First-principles data

rMS-RPBEl predicts that the (0001) surface of Ca3Mg4 (P63/m) (5.4 Å film) (remark: doubtful: it includes the strain energy of another functional's geometry) has a surface energy per unit area of 0.5 J m-2.
DFT (r2SCAN) predicts that a neutral Al-on-In antisite (site 5 of 5) in In5AlP5As (Pm) (24-atom cell, from the pure elements) has an E_form of -0.6 eV.
mTASK predicts that TiSi2C3 (Imm2) has a theoretical bandgap of 1.7 eV.
DFT (PBEsol) predicts that bismuth at the hafnium position in Hf2Ge (I4/mcm, no. 140) (1 in 16) has a DOS near EF (about ±0.4 eV) of 0.450 states/eV per atom.
hybrid DFT (HSE06) predicts that an In2Ni2Sr(110) slab (C2/m, no. 12) (11.4 Å film) has a DOS near EF (about ±0.2 eV) of 0.455 states/eV per atom.
DFT (r2SCAN) gives a ZnNa2PH(100) slab (P2_1/m, no. 11) (17.9 Å film) an ionization potential (IP) of 2.2 eV.
PET-OMat-S (machine-learned potential) gives SnPtY (P-62m, no. 189) a cell volume per atom of 22 A^3/atom.
DFT (PBEsol) predicts that AuCu5La2 (Amm2, no. 38) has an E_form of -0.2 eV atom⁻¹.